Formula; Symmetry; System; Functional; Result
TaIrCoNi; No. 47; -; DFT (PBEsol); magnetic moment per atom 0.1 μ_B/atom
B4As3Sb; No. 8; -1% biaxial strain in the (001) plane; GFN1-xTB (tight binding); "strain-induced change in total energy 2.881 meV per atom; direction-averaged in-plane stress σip (positive for tension) -3.408 GPa"